Simulation summary

We ran r²SCAN on monoclinic Cd2Sn2PSb3 (space group C2, #5) and found that its mean distance from Sn to its 4 nearest neighbours is 2.761 Å.